anatase TiO2 with 2 N for O and 1 O vacancy in 16 formula units, lowest arrangement found, stress-free, space group Pm, the ideal anatase cell's axes a ≤ b, single domain at 0 K and fixed strain / GGA-PBEsol (remark: the same calculation in r2SCAN+rVV10 missed its lab check) / mean static permittivity: 44.1 / static permittivity along a: 46.5 / static permittivity along b: 58.5 / static permittivity along c: 27.3
hydroxylated α-Al2O3(0001) surface with 15.3 bridging OH groups per nm², band of the O-H stretch of OH bonded to two Al (the lower in wavenumber of 2 such; one mode per cell) at the reacting site after the step O-H* + O-HfCl3* → (O)2HfCl2* + HCl (earlier: HfCl4 binds at O-H and loses Cl as HCl), A_cell = 1.4 nm² / GGA-PBEsol (remark: not checked against measurements; the product may have lower forms; rough, from few k-points) / infrared intensity (per cell, summed over both in-plane directions): 22 km/mol
amorphous-phase ZrO2, reaction Zr-O + H2 → Zr-H + H-O of one molecule with one Zr-O bond, scission of a representative 2.13 Å bond, with 6 O around the attacked zirconium and 3 Zr around the leaving oxygen, whose other bonds lie 110° and 143° from it / PBE0-D3(BJ) on r2SCAN+rVV10 geometries (remark: the same calculation in r2SCAN+rVV10 missed its lab check on reaction energies; a learned potential made the glass; other bonds change too; the search is unsure in glasses with a metal; the attacked bond doesn't fully break) / reaction energy (from the free gas and the empty glass, negative if favourable): 1.41 eV
isolated Al⁰–Tl⁰ atom pair, energies in the center-of-mass system, collision at zero impact parameter, lowest state found / scalar-relativistic LDA (remark: not checked against measurements) / distance of closest approach (at 300 eV): 0.818 Å / distance of closest approach (at 1000 eV): 0.574 Å / distance of closest approach (at 3000 eV): 0.3992 Å
amorphous HfO2 film surface with an areal OH density of 6.7/nm², reaction O-H* + Ru(EtCp)2 → O-Ru(EtCp)* + EtCpH (Ru(EtCp)2 = bis(ethylcyclopentadienyl)ruthenium) at a full inhibitor layer of 3-hexyne (bound by hexyne + H* → C6H11*; 2.5 per nm²), less one molecule per cell,, slab cell with a surface area of 1.19 nm² / r2SCAN+rVV10 (remark: not checked against measurements; crowded by its periodic images; from a constrained structure, not a true saddle; one patch of a glass that a learned potential made) / activation barrier (from the adsorbed state): 2.36 eV
oxygen vacancy (V_O) close to the interface between amorphous HfO2 and amorphous InGaZn4O7, 1.8 Å into the amorphous InGaZn4O7 from interface 1, total charge 0, reaction: the O vacancy + H2 → 2 H on its cations / r²SCAN (remark: one path at one site in one model; more than one step, with one saddle converged; only H's modes are counted, with one too many at the saddle; not checked against measurements) / zero-point correction to the forward barrier (with hydrogen): -0.052 eV / zero-point correction to the forward barrier (with deuterium): -0.037 eV / zero-point correction to the reverse barrier (with hydrogen): -0.006 eV / zero-point correction to the reverse barrier (with deuterium): -0.004 eV / zero-point correction to the reaction energy (with hydrogen): -0.046 eV / zero-point correction to the reaction energy (with deuterium): -0.032 eV
amorphous In-Ga-Zn oxide (In:Ga:Zn = 2:3:1), nearest metal to an H on metal at an O vacancy holding one H (charge +1) / r²SCAN (remark: such values missed their lab check; a learned potential made the glass; some sites include a lasting rearrangement of the glass) / size of the quadrupole coupling C_Q of ⁷¹Ga (mean over 6 sites where that is Ga): 19.1 MHz / size of the quadrupole coupling C_Q of ⁷¹Ga (lowest of 6 sites where that is Ga): 13.8 MHz / size of the quadrupole coupling C_Q of ⁷¹Ga (highest of 6 sites where that is Ga): 27.9 MHz / scatter (1σ) of the size of the quadrupole coupling C_Q of ⁷¹Ga (over 6 sites where that is Ga): 5.6 MHz
otherwise clean GaAs(001)-β2(2×4) surface, reaction CH3* + H* → CH4(g) (recombinative desorption) at a threefold atom at the trench's edge and the dimer atom that it bears (Ga-CH3 and As-H), lateral cell area of 2.55 nm² / RPBE//r2SCAN+rVV10 (remark: r2SCAN+rVV10 missed its lab check on barriers; a higher saddle may lie on the way; the surface rearranged as it relaxed) / activation barrier: 1.65 eV / reverse barrier (from the adsorbed products): 2.04 eV
α-quartz SiO2, fluorine atom occupying an oxygen lattice site paired with a magnesium atom occupying a silicon lattice site, charge 0, spin 1/2, about C1 symmetry, nucleus: O with 2 Si at 1.60 to 1.63 Å, 2.54 Å from the atom with the most spin / HSE (remark: HSE06, which gave the structure, may spread the hole too far) / isotropic ¹⁷O hyperfine coupling a: -1.98 MHz / axial ¹⁷O hyperfine coupling b (A∥ = a + 2b): -9.04 MHz / quadrupole coupling eQVzz/h of ¹⁷O: -5.12 MHz / field-gradient asymmetry η: 0.32 / net spin on the atom (in its Voronoi cell): 0.047 electrons / net s spin on the atom (in its PAW sphere): 0.001 electrons
the gas-phase reaction Zr(OiPr)4 + H2S → Zr(OiPr)3(SH) + iPrOH / PBE0-D3(BJ) / magnitude of the transition state's imaginary frequency: 784 cm-1 / S-H distance in the transition state (breaking bond): 1.556 Å / Zr-O distance in the transition state (breaking bond): 2.093 Å / O-H distance in the transition state (forming bond): 1.299 Å / Zr-S distance in the transition state (forming bond): 2.943 Å
Si0.5Ge0.5(100) 2×1 with a single H bonded to each dimer atom, etch step (*Si)2(*SiH)GeH + H(g) → (*Si)2GeH2 + *SiH• (H• breaking the Ge-Si dimer bond, from the Ge side), reactant-state bonds at one Ge centre: r(Ge–H) = 1.54 Å, r(Ge–Si) = 2.40/2.41/2.44 Å, cell area = 1.22 nm² / HSE06-D3(BJ)//r2SCAN+rVV10 (remark: not checked against measurements; one random arrangement of the alloy) / reaction energy (from the separated reactants to the product): -1.09 eV
an isolated pair of neutral Ir and Bi atoms, lowest electronic state found, spin-unrestricted / scalar-relativistic MP2 (remark: unlike r2SCAN's) / net number of unpaired spins (0.9 Å apart): 0.00 / net number of unpaired spins (2.4 Å apart): 0.00
TiN(100) (clean surface), reaction SiPh(OMe)3 → SiPh(OMe)2* + OMe* (SiPh(OMe)3 = trimethoxy(phenyl)silane), 1.16 nm² periodic slab, gas held at 10 Pa / transition-state theory on rev-vdW-DF2//r2SCAN+rVV10 (remark: this method missed its lab check on sticking probabilities; crowded by its periodic images; the product can fall back, so it assumes a further step that takes 1 s) / log10 of the net rate per site in s⁻¹, ignoring competing reactions (150 °C): -3.3 / log10 of the net rate per site in s⁻¹, ignoring competing reactions (250 °C): -2.4 / log10 of the net rate per site in s⁻¹, ignoring competing reactions (350 °C): -4.2 / log10 of the net rate per site in s⁻¹, ignoring competing reactions (450 °C): -5.8
SiFCH3* → SiCH3* + F* on Mo(110) / harmonic transition-state theory on RPBE//rev-vdW-DF2 / log10 of the forward rate constant in s⁻¹ (200 °C): 11.8 / log10 of the forward rate constant in s⁻¹ (300 °C): 12.0 / log10 of the forward rate constant in s⁻¹ (400 °C): 12.1 / log10 of the backward rate constant in s⁻¹ (300 °C, per site at unit coverages): 6.6
missing O atom near the interface of a HfO2 film on Si(001), 1.0 Å into the amorphous HfO2 from interface 2, the lower (001) face of Si against HfO2, at a site bonded to 1 Hf + 1 Si, Fermi level at the VBM of Si, against O2 molecules / HSE (remark: one site in one model; a lower structure may be missing; not checked against measurements) / formation energy (charge +2): 5.08 eV
reaction NH3* + F* → NH2* + HF* on the W(110) surface / optB88-vdW//rev-vdW-DF2 (remark: not checked against measurements) / reaction energy (each species adsorbed separately): 0.80 eV
gaseous BMe(OMe)2, name: dimethoxy(methyl)borane / B2GP-PLYP-D3(BJ)//ωB97X-D3(BJ) (remark: not checked against measurements) / vertical ionization energy: 10.60 eV / adiabatic ionization energy: 10.01 eV
gas-phase dissociative electron attachment e⁻ + PH2(SMe) → PH(SMe)⁻ + H / B2GP-PLYP-D3(BJ)//ωB97X-D3(BJ) (remark: not checked against measurements) / thermochemical threshold energy at 0 K: 1.82 eV
gas-phase dissociative ionization e⁻ + tBuI → CH3CICH3⁺ + CH3 + 2 e⁻, parent molecule: tert-butyl iodide / PBE0-D3(BJ)//ωB97X-D3(BJ) / thermochemical threshold energy at 0 K: 10.68 eV
interstitial H near the interface of SiO2 on Si(001) (model 2), 0.1 Å into the Si from interface 2, bonded to 2 Si at charge +1, bonded to 1 Si at charge -1 / HSE (remark: one site in one model) / net spin moment (charge state +1): 0.00 μB / length of the H atom's shortest bond, to Si (charge state +1): 1.658 Å / intrinsic atomic orbital (IAO) charge of the H atom (charge state +1): -0.17 e
rutile TiO2, silver atom occupying a titanium lattice site, N↑ − N↓ equivalent to 0 μB at q = -1 and 1 μB at q = -2, higher-lying local minimum at q = -2 / r²SCAN (remark: the spin is unsure; depends on the cell's size; this method missed its lab check) / transition level above valence band (-1/-2): 0.68 eV / transition level below conduction band (-1/-2): 1.54 eV
amorphous phase of In-Ga-Zn-O with 1:1:2 cation stoichiometry, Ga atom (bonded to 4 O; 3.59 Å from the defect) at an O vacancy (charge 0; the missing O was bonded to 1 In, 1 Ga and 1 Zn; nearest metals Ga at 1.4 Å, In at 1.8 Å, Zn at 2.4 Å, Zn at 3.2 Å and Zn at 3.3 Å) / LAK on r2SCAN geometries (remark: such values missed their lab check; a learned potential made the glass) / quadrupole coupling C_Q of ⁷¹Ga: -18.3 MHz
the reaction Ru(PF3)* → Ru* + PF3* on Ru(0001) / rev-vdW-DF2 (remark: this method missed its lab check; a bond is so stretched that an adsorbate may be little more than its pieces; a ligand is bound by another atom than usual) / activation barrier from the adsorbed reactant: 0.44 eV
interstitial N at the (101) TB in C54-type TiSi2, boundary solute density of one atom per 0.80 nm², a, b and c assigned from shortest to longest axis / GGA-PBEsol (remark: not checked against measurements) / Rice-Wang change in the work of separation per solute atom (negative if embrittling) (solute at its most stable site on either fracture surface): -1.84 eV